1. Pb₆S₃Se₂Te in P2/m, no. 10: PET-OMat-S (machine-learned potential) lowest zone-centre optic mode frequency (negative when imaginary) -58.86 cm^-1
2. Fe₄Rh in R-3m, no. 166: PET-OMat-S (machine-learned potential) volume 11.7 Å^3/atom
3. PbFCl-type BaFI: DFT (r2SCAN) lowest zone-centre optic mode frequency (negative when imaginary) 65.12 cm^-1, average electronic part of the relative permittivity 3.468, zero-frequency electronic refractive index (directional average) 1.862, extraordinary minus ordinary refractive index -0.042
4. MoW₃Si₈ in P2/m, no. 10: vdW-DF-cx DOS within ~0.4 eV of EF 0.117 states/eV per atom